According to r²SCAN, a neutral titanium vacancy defect (site 3 of 3) in Ti₄Ni₂P₃ (Amm2) (36-atom cell, from the pure elements) has an E_form of 2.76 eV.

According to HSE06, a neutral nickel vacancy defect in Ti₃Ni₂Si₃ (Cmcm) (48-atom cell, from the pure elements) (remark: doubtful: it includes the strain energy of another functional's geometry) has an E_form of 1.95 eV.